Formula  Space group  Theory  Minimum optical phonon frequency ω_min at the Γ point (imaginary modes negative) [cm-1]
Pd5ZnSe  P4/mmm  MACE-MPA-0 (machine-learned potential)  76.51